Computed values

- orthorhombic perovskite YScO₃, (001) surface plane, 10.8 Å film: HSE06 CBM depth below vacuum 1.63 eV
- BaZnOS [Pca2₁], (100) surface plane, 12.5 Å film: PBEsol CBM depth below vacuum 2.38 eV
- ordered HfS₀.₂₅Se₁.₅Te₀.₂₅ [Cm], free-standing 2D crystal, 1 layer: r²SCAN+D3(BJ)-ATM CBM depth below vacuum 4.87 eV
- Sr₃PbTe₄ [P4/mmm], (110) surface plane, 6.6 Å film: vdW-DF2 CBM depth below vacuum 3.12 eV
- PbSeO₄ [P2₁/c], (001) surface plane, 7.0 Å film: HISS+SOC CBM depth below vacuum 3.72 eV
- ordered MoSe₁.₆Te₀.₄, free-standing 2D crystal: r²SCAN+rVV10 CBM depth below vacuum 4.01 eV
- BaCaGe [Pnma], (100) surface, 17.0 Å film: r²SCAN+SOC CBM depth below vacuum 3.65 eV
- HfGeO4 [P4/nbm], (100) surface, 10.2 Å film: PBEsol CBM depth below vacuum 4.01 eV